Simulation summary

| Formula | Space group | Case | Method | Remark | Result |
|---|---|---|---|---|---|
| Ge | - | pair made of a substitutional gallium dopant and a substitutional nitrogen dopant, at the measured lattice, charge 0, C3v symmetry, local vibrational mode: the 2nd highest of 2 | r²SCAN | - | KE(defect N)/KE(mode) 0.91; mode KE fraction on one Ge at 2.10 Å from defect N (max. of 3 values) 0.02; fraction of the mode's kinetic energy on a Ge atom 2.10 Å from the defect's N atom (2nd largest fraction among 3 such atoms) 0.02; kinetic energy fraction of the mode localised on the 3rd largest contributor of the 3 Ge neighbours at 2.10 Å from the defect N 0.02; vibration angle of the defect's N atom from a ⟨111⟩ direction 1 ° |
| amorphous In-Ga-Zn oxide (In:Ga:Zn = 5:1:3) | - | hydroxyl's O at interstitial H (charge +1) | LAK with a full core hole on r2SCAN geometries | such values missed their lab check; a learned potential made the glass; some sites aren't minima in HSE06; some sites include a lasting rearrangement of the glass | O K-edge XAS onset energy averaged over 25 sites (at a cross section of 0.25 Mb, broadened by 1 eV, aligned to the experimental ZnO peak) 533.34 eV; lower end of the range of oxygen K-edge onsets across 25 sites (defined at 0.25 Mb, 1 eV spectral broadening, energy axis calibrated with the measured ZnO peak) 532.47 eV; upper end of the range of oxygen K-edge onsets across 25 sites (defined at 0.25 Mb, 1 eV spectral broadening, energy axis calibrated with the measured ZnO peak) 533.99 eV; 1σ(E_onset) for O K-edge absorption over 25 sites 0.43 eV; mean O K-edge leading-edge position at 0.25 Mb for the 8 sites with 2 In and 1 Zn in the first coordination shell (1 eV broadening, calibrated to the experimental ZnO peak position) 533.27 eV; mean O K-edge NEXAFS onset of the 7 sites having 3 In as bonded neighbours (threshold of 0.25 Mb, spectra broadened by 1 eV and calibrated to the experimental peak of ZnO) 533.01 eV |
| hydroxylated monoclinic ZrO2(-111) (bridging OH density 4.5 nm⁻²) | - | band of the O-H stretch of OH bonded to Hf and Zr (one mode per cell) at the reacting site after the step O-HfCl3* + H2O → O-HfCl2(OH)* + HCl (earlier: HfCl4 binds at O-H and loses Cl as HCl), lateral cell size 1.3 nm² | r2SCAN+rVV10 | such values missed their lab check in r2SCAN+rVV10; the product may have lower forms | wave number (harmonic) 3738 cm^-1; 0→1 transition wavenumber (Morse oscillator estimate) 3550 cm^-1; harmonic band position after H → D exchange 2719 cm^-1 |
| Sn interstitial in a-HfO2 | - | net charge 0, mean of per-cell minimum-energy sites | r²SCAN | this method missed its lab check; a learned potential made the glass | d_NN of Sn 2.16 angstrom |
| AlSb (space group F-43m) doped with Ge to 1.1×10²¹ cm⁻³ (6.25% substitution of Al) | - | regular array of uncharged dopant atoms, r2SCAN+rVV10-optimized cell of the undoped host, spin-orbit effects omitted | HSE06 on r2SCAN geometries | not checked against measurements; its carriers are neither clearly free nor bound; the conduction band edge is ill-defined | doping-induced shift of the lowest level of the split conduction band edge (minority spin) -0.386 eV; spectral weight w of the lowest-lying sublevel of the minority-spin conduction-band edge 25 %; ΔE on doping, 2nd-lowest split CBM level (minority spin) 0.055 eV; minority-spin spectral weight of the second-lowest level of the split conduction band edge 73 % |
| a 4-atom Au cluster on bare NiAl(110) | - | lowest form found, unreacted with the surface | r2SCAN+rVV10 | this method missed its lab check; a larger cell may hold a lower, longer shape | energy per atom to break the cluster up completely into isolated adatoms on the surface 0.10 eV; single-atom removal energy, referenced to an isolated adatom on the surface 0.15 eV; energy per atom relative to the bulk metal 0.07 eV; E_bind per atom, free-atom reference (positive = stable) 3.75 eV; ΔE of fission into supported clusters of size 2 and 2 0.24 eV |
| hydroxylated bixbyite In2O3(111), with 3.4 bridging OH per nm² | - | surface In atom (bonded to 5 O, and to Cl of the adsorbate; 1.3 Å below the adsorbate-free surface's top heavy atom) beside reacted HCl (split into Cl (on In) and H (on O)), coverage 0.56 per nm² | r2SCAN ΔSCF on r2SCAN+rVV10 geometries | its lab check passed, but had no case like this; other products may be lower | ΔBE(In 3d5/2) vs. the substrate peak 0.56 eV; In 3d5/2 CLS in the initial-state approximation, relative to the substrate peak 0.45 eV; In 3d5/2 XPS shift due to final-state effects, measured from the substrate's own peak 0.11 eV |
| monoclinic HfO2 | - | pair made of substitutional silicon on the hafnium site and interstitial copper, charge 0, spin 1/2, about C1 symmetry, nucleus: Cu with 5 O at 2.02 to 2.23 Å, 1 Si at 2.16 Å and 2 Hf at 2.71 to 2.81 Å, part of the defect and with the most spin | PBEsol on HSE06 geometries | not checked against measurements | ⁶³Cu NQCC (eQV_zz/h) -44.7 MHz |
| a-InGaO (In:Ga = 1:5) | - | O atom (bonded to 3 Ga; 2.91 Å from the defect) at an O vacancy holding one H (charge -1; as H on metal; the missing O was bonded to 1 In and 2 Ga; nearest metals Ga at 1.3 Å, Ga at 1.8 Å, In at 2.4 Å, Ga at 3.1 Å and Ga at 3.6 Å) | LAK on r2SCAN geometries | such values missed their lab check; a learned potential made the glass; the structure isn't a minimum in HSE06; it may ionize in a larger cell; metals trap two of the electrons, and in HSE06 such forms are almost never as stable as charge +1 | C_Q(¹⁷O) 5.37 MHz |
| N2 O1 Si2 | - | N PKA, Si2N2O-type structure (a > b > c), 3 Si neighbours, 200 atoms, 0 K, knock-on launched ≈3° from [100], 59° off the nearest bonded-neighbour direction, 1.1 Å impact parameter with the O atom 2.5 Å ahead, single 18.8 eV recoil | r2SCAN molecular dynamics | - | time at which the potential energy reaches its maximum 70.0 fs; displacement of the primary knock-on atom from its lattice site at maximum potential energy 4.68 angstrom; minimum N–N distance reached in the cell 1.43 angstrom; minimum N–O pair separation r_min attained in the simulation box 1.77 angstrom; minimum N–Si pair separation r_min attained in the simulation box 1.53 angstrom; minimum O–O distance reached in the cell 2.84 angstrom |
| bare Rh(111) | - | C atom (bonded to 3 H and C; one of 3 alike) of intact adsorbed dicobalt hexacarbonyl tert-butylacetylene, coverage 1.01 per nm² | r2SCAN on r2SCAN+rVV10 geometries | partly dissociated, with a bond stretched by over 18%; at best metastable, as a reacted form is lower; a charge-transfer final state, so the main line may lie higher | atoms-in-molecules (AIM) charge on C with the core vacancy present and its charge counted -1.10 e; extra electrons in the adsorbate's Bader volumes with the core hole relative to the ground state (overestimate of charge transfer) 0.80 |
| a-InZnO (In:Zn = 5:1) | - | In atom (bonded to 5 O; to 6 O without the defect; 2.71 Å from the defect) at interstitial H (charge -1; as H on metal; nearest metals In at 1.7 Å, In at 1.8 Å, In at 2.7 Å, Zn at 3.4 Å and Zn at 3.6 Å) | r²SCAN | such values missed their lab check, which had only other elements; a learned potential made the glass; usually not the lowest form at this charge | QCC C_Q for In-115 133 MHz; asymmetry η_Q of the quadrupole coupling tensor 0.89 |
| N1 Zr1 | Fm-3m | uniaxial tension along [111] superimposed on a constant hydrostatic pressure of 8 GPa, other stress components relaxed, stress and strain relative to the hydrostatic state | GGA-PBEsol | past the first instability in r2SCAN | true axial stress σ_t under 37.5% tensile strain 101.0 GPa; true axial stress σ_t under 40% tensile strain 102.9 GPa; true axial stress σ_t under 42.5% tensile strain 103.4 GPa; true axial stress σ_t under 45% tensile strain 102.3 GPa; true axial stress σ_t under 47.5% tensile strain 99.7 GPa |
| Se migration along the Σ5 (210)[001] symmetric tilt grain boundary in fcc Ag | - | - | RPBE | the same calculation in r2SCAN missed its lab check | ΔE_seg (reference: most stable solute site in bulk Ag, negative = segregation favored) -0.35 eV |
| gas-phase dissociative ionization e⁻ + CrO2H(NMe2) → CrO2(NMe2)⁺ + H + 2 e⁻ | - | - | ωB97M-V//ωB97X-D3(BJ) | not checked against measurements; unsure, as CCSD(T) disagrees; the double hybrid and the other functionals disagree; spin-contaminated | thermochemical threshold E_th(0 K) 11.06 eV |
| regular Si-Si bond with added 2 Cl near the interface of SiO2 on Si(001) (model 2) | - | at a depth of 1.9 Å in the Si from interface 1 | HSE | one site in one model; one charge is only metastable; the defect moves or rebonds away from this site; its rebonding leaves an atom further out short of a bond; its depth differs with its charge; this method missed its lab check | thermodynamic transition level ε(+2/0) relative to the Si valence band maximum -0.42 eV; thermodynamic transition level ε(+1/0) relative to the Si valence band maximum -0.55 eV |